DFT results

Compound, Case, Functional, Remark, Net Bader charge on the adsorbate [e], Work function change on adsorption [eV], Highest harmonic wavenumber of the adsorbate [cm-1]
SiHI2 adsorbed on Ru/Si-terminated CsCl-type RuSi(110) precovered with 16.5 Ru per nm², cell cross-section 0.97 nm^2, rev-vdW-DF2, the program warned about an electronic state; an adsorbed state may be short-lived, -0.04, -0.80, 1957